Calculated properties

crystal  case  functional  remark  result
CH3 adsorbed on Ru(0001) precovered with 6.9 CH3 per nm²  1.02 nm² cell  r²SCAN+rVV10//rev-vdW-DF2  the same calculation in rev-vdW-DF2 missed its lab check on clean surfaces  binding energy to the surface (negative if bound) -1.88 eV; adsorption energy penalty vs. the clean surface (positive = weaker binding) 0.58 eV
MoH2Cp2 adsorbed on Si-terminated tetragonal MoSi2(112) precovered with 15.7 Si per nm²  1.65 nm² cell  r²SCAN+rVV10//rev-vdW-DF2  the same calculation in rev-vdW-DF2 missed its lab check on clean surfaces; the surface itself rearranges; the layer rearranges into a lower form than its reference; an adsorbed state may be short-lived; the search may have missed a lower arrangement of the layer; the layer is metastable  binding energy to the surface (negative if bound) -2.05 eV
SOCl2/a-HfO2 with 6.7 surface OH groups per nm²  adsorbed without dissociation, 0.84/nm²  r²SCAN+rVV10  not checked against measurements; one small patch, and a learned potential made the glass; at best metastable, as a reacted form is lower in r2SCAN+rVV10  ΔE_ads (negative means binding) -0.93 eV
adsorbed SiCl3CH3 on the Si-terminated (011) surface of MnP-type RhSi (axis convention b < a < c)  -  RPBE//rev-vdW-DF2  the same calculation in rev-vdW-DF2 missed its lab check  binding energy to the surface (negative if bound) 0.27 eV; formation energy (gas-phase reference states: CH4, SiH4, HCl, H2) -1.69 eV
AsH3 on the bare (101) surface of anatase TiO2  adsorbed without dissociation, 0.86/nm²  RPBE-D3//r²SCAN+rVV10  not checked against measurements  ΔE_ads (negative means binding) -0.51 eV
MeOH adsorbed on Co(0001), with a full layer of H in fcc hollows  adsorbed without dissociation, 1.19/nm²  rev-vdW-DF2  not checked against measurements  ΔE_ads (negative means binding) -0.22 eV
HfCp2Cl2 adsorbed on amorphous Si2N2O with 1.7 NH2, 3.4 OH and 3.4 NH per nm²  coverage 0.85 per nm², intact  ωB97M-V//r²SCAN+rVV10  not checked against measurements; one small patch, and a learned potential made the glass; the surface is metastable, as it has a lower form  ΔE_ads (negative means binding) -1.05 eV
1,2,4-triazole adsorbed on hydroxylated α-Al2O3(0001), with 15.3 bridging OH per nm²  coverage 0.73 per nm², intact  HSE06-D3//r²SCAN+rVV10  not checked against measurements  ΔE_ads (negative means binding) -0.90 eV
cyclo[C(CH2CH3)CH2CH2CH2CH] adsorbed on Ni/Si-terminated NiSi(111)  -  rev-vdW-DF2  this method missed its lab check  binding energy to the surface (negative if bound) -1.64 eV; formation energy referenced to gas-phase CH4 and H2 4.24 eV
atomic H adsorbed on α-cristobalite SiO2(101) with 4.9 OCH3 per nm²  coverage of 0.61 nm⁻²  HSE06-D3//r²SCAN+rVV10  not checked against measurements; at best metastable, as a reacted form is lower in r2SCAN+rVV10  ΔE_ads (negative means binding) -0.02 eV; adsorption energy relative to ½ H2 2.24 eV
BuSH adsorbed on bare Ge(100), with buckled dimers (p(2×2))  coverage 0.78 per nm², intact  rev-vdW-DF2//r²SCAN+rVV10  the same calculation in r2SCAN+rVV10 missed its lab check  ΔE_ads (negative means binding) -1.09 eV
B2H6 over Ir(111) partly covered by a (2×2) O adlayer of one-quarter monolayer in fcc threefold hollows  adsorbed without dissociation, 0.98/nm²  rev-vdW-DF2  not checked against measurements; at best metastable, as a reacted form is lower in r2SCAN+rVV10  ΔE_ads (negative means binding) -0.75 eV
H2S adsorbed on diamond(100)-(2×1), with one H on each dimer atom  coverage 0.99 per nm², intact  RPBE-D3//r²SCAN+rVV10  not checked against measurements  ΔE_ads (negative means binding) -0.17 eV
atomic F adsorbate on a free-standing single layer of WSe2  coverage of 0.66 nm⁻²  r²SCAN+rVV10  not checked against measurements  ΔE_ads (negative means binding) -1.52 eV; adsorption energy relative to ½ F2 -0.66 eV
HCHO adsorbed on Si(100)-(2×1), with one OH and one H on each dimer, and every OH on the same side of the row  coverage 0.85 per nm², intact  rev-vdW-DF2//r²SCAN+rVV10  not checked against measurements; at best metastable, as a reacted form is lower in r2SCAN+rVV10  ΔE_ads (negative means binding) -0.50 eV
TaCl5 on β-Si3N4(0001) with surface coverages of 6.0 NH2/nm² and 6.0 NH/nm²  adsorbed without dissociation, 0.67/nm²  r²SCAN+rVV10  not checked against measurements; a bond of the surface opens  ΔE_ads (negative means binding) -1.68 eV
atomic O adsorbed on bare WC(0001), ending in W  coverage of 1.14 nm⁻²  RPBE  the same calculation in r2SCAN+rVV10 missed its lab check  ΔE_ads (negative means binding) -7.15 eV; adsorption energy relative to ½ O2 -4.25 eV
Mo(110) with adsorbed SiI(CH3)3  -  r²SCAN+rVV10//rev-vdW-DF2  the same calculation in rev-vdW-DF2 missed its lab check  binding energy to the surface (negative if bound) -1.25 eV; formation energy (gas-phase reference states: CH4, SiH4, HI, H2) -1.46 eV
AlCl3 adsorbed on bare β-Mo2N(001)  coverage 0.69 per nm², intact  vdW-DF2  the same calculation in r2SCAN+rVV10 missed its lab check; counts from the monomer, though the vapour can be largely dimers; the surface is metastable, as it has a lower form  ΔE_ads (negative means binding) -2.12 eV
SiF4 at the OH-terminated 4H-SiC(0001) surface, one OH per topmost Si  adsorbed without dissociation, 1.02/nm²  HSE06-D3//r²SCAN+rVV10  not checked against measurements; an idealized termination  ΔE_ads (negative means binding) -0.29 eV
OH on O-precovered W(110) (half monolayer, threefold hollows, 2×1 periodicity)  adsorbed without dissociation, 0.88/nm²  r²SCAN+rVV10  not checked against measurements  ΔE_ads (negative means binding) -4.27 eV
Ni(111) with adsorbed H2O  -  optB88-vdW//rev-vdW-DF2  the same calculation in rev-vdW-DF2 missed its lab check  binding energy to the surface (negative if bound) -0.46 eV
SiFI3 adsorbed on Si-terminated PtSi(011) (axes b < a < c)  -  RPBE//rev-vdW-DF2  the same calculation in rev-vdW-DF2 missed its lab check; a pose with a barely broken bond is lower; some starts fell apart, so it may be short-lived  binding energy to the surface (negative if bound) 0.31 eV; formation energy (gas-phase reference states: HF, SiH4, HI, H2) -2.50 eV
Hacac adsorbed on Al/Co-terminated CoAl(110)  Hacac: acetylacetone (enol)  optB88-vdW//rev-vdW-DF2  the same calculation in rev-vdW-DF2 missed its lab check  binding energy to the surface (negative if bound) -1.50 eV; E_f [CH4(g)/H2O(g)/H2(g) reference] 3.72 eV